Computed values

[DFT-PBEsol] YSc7 in Fm-3m, #225, neutral O interstitial defect (O_i), 32-atom host supercell: D(E) averaged from about 0.4 eV below to about 0.4 eV above EF = 1.667 states/eV per atom